When monoclinic Y₃Ag₂Al₄ (C2/m) is calculated with DFT-r2SCAN, the elastic constant (C11) is 151 GPa, the elastic constant (C12) is 50.7 GPa, the elastic constant (C13) is 34.9 GPa, the elastic constant (C22) is 163 GPa, the elastic constant (C23) is 48.4 GPa and the elastic constant (C33) is 141 GPa.